{"formula": "Bi₂TeO₆", "sg": "Cmce", "case": "(1 3 1) surface", "xc": "the study of adsorption in HSE06 (starting from r²SCAN's structures)", "hybrid-DFT (HSE06) adsorption energy for *H [eV]": -1.68}
{"formula": "TiInSBr₅", "sg": "P-1", "case": "(0 0 1) surface", "xc": "the study of adsorption in HSE06 (starting from r²SCAN+rVV10's structures)", "hybrid-DFT (HSE06) adsorption energy for *H [eV]": -0.07}
{"formula": "TiInSeBr₅", "sg": "P2/m", "case": "(0 0 1) surface", "xc": "the study of adsorption in HSE06 (starting from r²SCAN+rVV10's structures)", "hybrid-DFT (HSE06) adsorption energy for *H [eV]": -0.02}